DFT results

Within PBEsol+D3(BJ), SrCa<sub>3</sub>Au<sub>4</sub>As<sub>4</sub> (strontium calcium gold arsenide) (C2/m, monoclinic) (remark: doubtful: it includes the strain energy of another functional's geometry) is found to have an enthalpy of formation of -0.91 eV atom⁻¹.

Sr<sub>2</sub>SnPbBr<sub>8</sub> (strontium tin lead bromide) (C2/m, monoclinic) was studied in DFT (LDA), where its enthalpy of formation equals -1.99 eV atom⁻¹.

Within MACE-MPA-0 (machine-learned potential), Ga2 Mg1 Se2 Te2 (C2, monoclinic) is found to have an enthalpy of formation of -0.65 eV atom⁻¹.

Sc<sub>2</sub>Zn intermetallic (I4/mmm, tetragonal) was studied in OFR2, where its enthalpy of formation equals -0.23 eV atom⁻¹.

As1 Bi2 Ga1 In2 (I-4m2, tetragonal) was studied in DFT (LDA), where its enthalpy of formation equals -0.04 eV atom⁻¹.

Within DFT-HSE06, HfGaS (hafnium gallium sulfide) (P4/nmm, tetragonal) (remark: doubtful: it includes the strain energy of another functional's geometry) is found to have an enthalpy of formation of -1.11 eV atom⁻¹.

In<sub>4</sub>GaN<sub>5</sub> (indium gallium nitride) (C2/m, monoclinic) was studied in DFT-r2SCAN, where its enthalpy of formation equals 0.07 eV atom⁻¹.

Cd1 Hg3 Se2 Te2 (C2, monoclinic) was studied in MS2 (remark: doubtful: it includes the strain energy of another functional's geometry), where its enthalpy of formation equals -0.24 eV atom⁻¹.

Ga6PAs4Sb (P3m1) was studied in DFT-PBEsol, where its enthalpy of formation equals -0.26 eV atom⁻¹.

Within DFT-PBEsol, KNaZn<sub>2</sub>Sb<sub>2</sub> (potassium sodium zinc antimonide) (P-3m1, trigonal) is found to have an enthalpy of formation of -0.32 eV atom⁻¹.

Sc<sub>4</sub>ZrN<sub>4</sub> (scandium zirconium nitride) (I4/m, tetragonal) was studied in DFT (LDA) (remark: doubtful: it includes the strain energy of another functional's geometry), where its enthalpy of formation equals -2.13 eV atom⁻¹.

Within DFT-r2SCAN, VMn<sub>3</sub>Sn<sub>2</sub>C<sub>2</sub> (vanadium manganese tin carbide) (P3m1, trigonal) is found to have an enthalpy of formation of -0.10 eV atom⁻¹.

Al1 Ga3 N2 Sb2 (R3m, rhombohedral) was studied in DFT-r2SCAN, where its enthalpy of formation equals 0.09 eV atom⁻¹.

RhIn<sub>2</sub> intermetallic (P4/mmm, tetragonal) was studied in AM05, where its enthalpy of formation equals -0.32 eV atom⁻¹.

Au1 C8 Cu1 N6 (Cm, monoclinic) was studied in DFT (LDA) (remark: doubtful: it includes the strain energy of another functional's geometry), where its enthalpy of formation equals 0.50 eV atom⁻¹.

HfMoCo4 (F-43m) was studied in MS-PBEl (remark: doubtful: a missing or small moment may come from starting with too little spin, or none), where its enthalpy of formation equals -0.07 eV atom⁻¹.

Within DFT (LDA), KAuC<sub>2</sub> (potassium gold carbide) (P4<sub>2</sub>/mmc, tetragonal) is found to have an enthalpy of formation of 0.35 eV atom⁻¹.

Within MS-B86bl, BaSc<sub>2</sub>Te<sub>4</sub> (barium scandium telluride) (Cccm, orthorhombic) (remark: doubtful: it includes the strain energy of another functional's geometry) is found to have an enthalpy of formation of -1.32 eV atom⁻¹.

HfTaNi<sub>6</sub> intermetallic (P-6m2, hexagonal) was studied in PET-OMat-S (machine-learned potential), where its enthalpy of formation equals -0.44 eV atom⁻¹.

Within DFT-PBEsol, ZnWSe<sub>4</sub> (zinc tungsten selenide) (C2/c, monoclinic) (remark: doubtful: it includes the strain energy of another functional's geometry) is found to have an enthalpy of formation of -0.13 eV atom⁻¹.

Ca<sub>2</sub>CuSi (calcium copper silicide) (Fm-3m, cubic) was studied in vdW-DF-cx, where its enthalpy of formation equals -0.28 eV atom⁻¹.

Within DFT-PBEsol, Sr<sub>2</sub>RuAgN (strontium ruthenium silver nitride) (P4/mmm, tetragonal) is found to have an enthalpy of formation of -0.38 eV atom⁻¹.

ZrMoS<sub>4</sub> (zirconium molybdenum sulfide) (Cm, monoclinic) was studied in optB86b-vdW, where its enthalpy of formation equals -1.19 eV atom⁻¹.

MgZn3S3Te (Pmn21) was studied in DFT (LDA) (remark: doubtful: it includes the strain energy of another functional's geometry), where its enthalpy of formation equals -0.87 eV atom⁻¹.